First-principles data

RPBE//rev-vdW-DF2 gives the reaction Cu(acac)2(g) + O3(g) → Cu(s) + Hacac(g) + CH3C(O)CHO(g) + CH2CO(g) + O2(g) (Hacac: acetylacetone (enol), acac: acetylacetonate) (remark: this method missed its lab check, putting depositions too far uphill) an E_elec(products) − E_elec(reactants) of -1.84 eV, a reaction Gibbs energy at 200 °C with all gaseous species at partial pressures of 1 bar of -3.70 eV, a reaction Gibbs energy at 300 °C with all gaseous species at partial pressures of 1 bar of -4.05 eV and a reaction Gibbs energy at 400 °C with all gaseous species at partial pressures of 1 bar of -4.39 eV.